Calculated properties

B-niobium pentoxide in No. 15, W interstitial defect / G0W0 from r2SCAN + r2SCAN relaxation energies (remark: a lower state may be missing; spin-orbit coupling matters here, and is left out; less sure for a partly filled d or f shell; the host's gap is unsure; the guest may have taken a host atom's site; not converged with the cell's size; not checked against measurements) / (2+/4+) level relative to the valence band maximum 3.14 eV